Simulation summary

## orthorhombic Ag3 In2 La1 (space group No. 65)
HSE06 results
remark: without LO-TO splitting
highest Γ-point phonon frequency: 193 cm^-1

## rhombohedral ordered In₀.₅Ga₀.₅S (space group No. 160), -1% uniaxial strain along [0001]
HSE06+D3(BJ) results
remark: without LO-TO splitting
highest Γ-point phonon frequency: 350 cm^-1

## cubic Al1 Hf1 Ir1 Ru1 (space group No. 216)
r²SCAN results
remark: without LO-TO splitting
highest Γ-point phonon frequency: 283 cm^-1

## AgLiCdSiS4 (space group I-4)
GGA-PBEsol results
remark: without LO-TO splitting
highest Γ-point phonon frequency: 512 cm^-1

## BeZnSe2 (space group R-3m)
HISS results
remark: without LO-TO splitting
highest Γ-point phonon frequency: 374 cm^-1

## tetragonal HgGa₂Se₄ (mercury selenogallate) (space group No. 111)
PET-OMAD-S+D3(BJ) (machine-learned potential) results
remark: without LO-TO splitting
highest Γ-point phonon frequency: 263 cm^-1

## monoclinic ordered Sn₀.₁₂₅Ge₀.₁₂₅Si₀.₇₅ (space group No. 6)
r²SCAN results
remark: without LO-TO splitting
highest Γ-point phonon frequency: 499 cm^-1

## HfIr2B2 (space group I4/mmm)
r²SCAN results
remark: without LO-TO splitting
highest Γ-point phonon frequency: 609 cm^-1

## orthorhombic Ba2 Cu1 Ge6 Ni1 (space group No. 38)
r²SCAN results
remark: without LO-TO splitting
highest Γ-point phonon frequency: 211 cm^-1

## tetragonal TlGaS₂ (thallium thiogallate) (space group No. 140)
r²SCAN results
remark: without LO-TO splitting
highest Γ-point phonon frequency: 386 cm^-1

## MgCd3STe3 (space group R3m)
GGA-PBEsol results
remark: without LO-TO splitting
highest Γ-point phonon frequency: 281 cm^-1

## BeMn3Te4 (space group P3m1)
r²SCAN results
remark: not the ground state; without LO-TO splitting
highest Γ-point phonon frequency: 446 cm^-1